DFT results

[DFT (r2SCAN)] InAlB2N4 [Cm]: electron effective mass = 0.32 electron masses
[DFT (r2SCAN)] Si2Sb3AsO14 [P3]: electron effective mass = 0.48 electron masses